We ran DFT (LDA) on Nb2VSnO8 [Imm2] (remark: doubtful: the cell and its end members may not have kept one structure) and found that its energy relative to the composition-weighted average of VSn3O8 and Nb3VO8 in their Immm forms is 16.76 meV atom⁻¹.